First-principles data

crystal & system & theory & remark & result \\
\hline
initially unpassivated copper (110) surface with nitrogen adsorbed to an areal density of 5.6 atoms/nm² & removal of one surface atom as Cu(g), 0.72 nm² cell & RPBE//r²SCAN+rVV10 & not checked against measurements; a rebuilt layer, which a real surface needn't reach; an upper bound & ΔE$_{removal}$ at the most favorable site found, with any ligands drawn from the surface 3.52 eV \\
polar dissociation of an isolated HfCl$_3$(NH$_3$) molecule to HfCl$_2$(NH$_3$)⁺ and Cl⁻ by electron impact & - & B2GP-PLYP-D3(BJ)//ωB97X-D3(BJ) & not checked against measurements & thermodynamic threshold energy at 0 K 7.60 eV \\
HfO$_2$($\bar{1}$11) (monoclinic, fluorinated surface, 18.3 F/nm²) & reaction Hf* + F* + CH4(g) → Hf(CH3)* + HF(g) at a top Hf atom (originally bonded to already come out onto the surface, 6.3 Å from its site, and has 6 F), in a rebuilt form of the surface, 1.31 nm² cell & r²SCAN+rVV10 & not checked against measurements; the surface has many rebuilt forms, and lower ones may exist; the surface is metastable, as it has a lower form & ligand-uptake reaction energy 2.41 eV \\
oxygen vacancy (V_O) close to the interface between amorphous Al$_2$O$_3$ and amorphous SiO$_2$ & 1.2 Å into the amorphous Al2O3 from interface 1, at a site bonded to 3 Al & HISS & one site in one model; a metastable level in HSE06; the same calculation in HSE06 missed its lab check & E$_t$ − E$_v$ (+1/0), a-Al$_2$O$_3$ 4.18 eV \\
gas-phase electron-impact dissociative ionization SnCl(NH$_2$)$_3$ + e⁻ → NH$_2$⁺ + SnCl(NH$_2$)$_2$ + 2e⁻ & - & ωB97M-V//ωB97X-D3(BJ) & not checked against measurements & thermodynamic threshold energy at 0 K 14.21 eV \\
gas-phase ion-pair formation e⁻ + BMe(NH2)2 → BMe(NH2)⁺ + NH2⁻ + e⁻ & - & B2GP-PLYP-D3(BJ)//ωB97X-D3(BJ) & not checked against measurements & thermodynamic threshold energy at 0 K 10.80 eV \\
elementary step AlHBr$_2$* → AlBr$_2$* + H* on the Al-terminated (110) surface of γ-TiAl & - & harmonic transition-state theory on optB88-vdW//rev-vdW-DF2 & the same calculation in rev-vdW-DF2 missed its lab check on barriers & log10 k$_f$(200 °C) in s⁻¹ 11.6; log10 k$_f$(300 °C) in s⁻¹ 11.9; log10 k$_f$(400 °C) in s⁻¹ 12.1; 300 °C reverse rate constant per site at unit coverages, log10(k/s⁻¹) 7.9; log10 of the fraction of gas-phase collisions with the surface that lead to reaction at 300 °C 0.0 \\
wurtzite AlN with Ga on 8.33% of the cation sites and Lu on 8.33% of the cation sites & stress-free, one quasi-random Al40Ga4Lu4N48 cell, single domain & DFT-r2SCAN & the same calculation in r2SCAN+rVV10 missed its lab check & 33 component of the piezoelectric strain tensor d 6.1 pm/V; 31 component of the piezoelectric strain tensor d -2.5 pm/V; 15 component of the piezoelectric strain tensor d -2.9 pm/V; d33,f (clamped film, along c) 4.42 pm/V \\